{"formula": "CuAu-ordered InGaP2", "sg": "P-4m2", "xc": "GGA-PBEsol", "lattice constant a [Å]": 3.989, "lattice parameter c [Å]": 5.691, "crystal density [g/cm^3]": 4.521, "average nearest-neighbor distance [Å]": 2.417}